Simulation summary

[r2SCAN meta-GGA] Nb-Cu compound NbCu3 (P4/nmm, tetragonal), constrained to the NbAu3 lattice: mean distance from the Cu site to its 10 nearest neighbours = 2.857 Å